Within ωB97M-V/SMD//B3LYP-D4, rupture of the silicon–carbon bond of the low-k organosilicate model compound SiF$_3$-CH$_3$ by the OH⁻ anion in an aqueous medium (microsolvated with 1 extra H2O, 1 mol·L⁻¹ etchant, associative (via adduct)) (remark: this method missed its lab check; with so few waters the barrier may be far off) is found to have a log_10 of the per-bond second-order Eyring rate constant (M⁻¹ s⁻¹) at 25 °C in the dilute limit of 0.4.